Computed values

Cs$_{2}$CdSnTe$_{4}$ (I-42m) / LC-ωPBE / theoretical electronic band gap: 6.16 eV
(010) LaAsS surface (Pnma), film thickness 7.9 Å / HSEsol / theoretical electronic band gap: 0.36 eV